First-principles data

LAK run on BaSrZnSeO6 (F-43m) (remark: doubtful: it includes the strain energy of another functional's geometry) finished: energy of mixing from Ba2ZnSeO6 and Sr2ZnSeO6 in the Fm-3m structure = 11.93 meV/atom